Simulation summary

Crystal	Case	Functional	Remark	Result
clean ruthenium (0001) surface	reaction SiMe2Cl2 → SiC2H6* + Cl* + Cl* (in which further bonds part too; SiMe2Cl2 = dichlorodimethylsilane), 1.01 nm² cell	optB88-vdW//r2SCAN+rVV10	not checked against measurements; other bonds change too	energy of the adsorbed products relative to the separated reactants, with surface annealing -2.76 eV
elementary step *Zn(C₂H₅) + *MoF₆ → *Zn(C₂H₅)F + *MoF₅ on the Mo(110) surface	-	rev-vdW-DF2	this method puts whole depositions too far uphill; an adsorbed state has a lower form, perhaps behind a barrier	ΔE_rxn (species adsorbed separately) -1.46 eV